When Li2CdGeSe4 [I-4] is calculated with HSEsol, the E_f is -0.86 eV/atom.